First-principles data

CS2 (C2/c) | optPBE-vdW | theoretical energy band gap: 2.84 eV
KNp₂Te₆ (Immm), +3% biaxial strain in the (001) plane | PBEsol | theoretical energy band gap: 0.00 eV
K₂ZrTaO₆ (Fm3̄m), +0.75% biaxial strain in the (001) plane | HSE06 | theoretical energy band gap: 0.00 eV
Ca2Au2Cd3 (C2/m) | BEEF-vdW | theoretical energy band gap: 0.00 eV